First-principles data

crystal	symmetry	theory	G [GPa]	Young's modulus [GPa]	Poisson's ratio (μ)	D_calc [g/cm^3]	bulk modulus (K) [GPa]	Ranganathan–Ostoja-Starzewski anisotropy index	observed
Ag2CdSnS4	I-42m	r2SCAN+rVV10	12.9	36.1	0.40	4.94	61.0	1.2	Ag2CdSnS4 (orthorhombic, Cmc21): density 4.9521 g/cm³ (X-ray density)
Y4SbPTe2	P2/m	r2SCAN+rVV10	43.8	109	0.24	5.75	71.1	1.0	-
La2CuBi4	P-4m2	r2SCAN+rVV10	32.5	82.7	0.27	9.46	59.5	0.35	-
GeSb2Te4	R3m	r2SCAN+rVV10	18.1	45.6	0.26	6.23	30.5	0.74	GeSb2Te4 (stable, layered, R-3m): density 6.467 g/cm³ (calculated from lattice parameters)
ErOsB4	Pbam	DFT-r2SCAN	196	467	0.19	11.1	251	0.06	-
fluorite-type AuGa2	-	DFT-r2SCAN	19.0	53.1	0.40	9.85	88.5	0.64	-
Cu3Ag	P4/mmm	DFT-r2SCAN	38.9	107	0.37	9.58	141	4.1	-
Ni2PtAl3	P-3m1	DFT-r2SCAN	61.1	165	0.35	8.57	185	3.7	-
antiperovskite Mn3AgN	Pm-3m	DFT-r2SCAN	88.9	218	0.23	7.31	133	0.00	-
Ca3Pd2Pt	P4/mmm	DFT-r2SCAN	25.7	68.2	0.33	6.87	66.6	0.22	-
C9H9Cl3	P-1	r2SCAN+rVV10	5.2	13.7	0.33	1.68	12.6	18	-
ZrAl8C7	R-3m	DFT-r2SCAN	132	317	0.20	3.48	179	0.13	-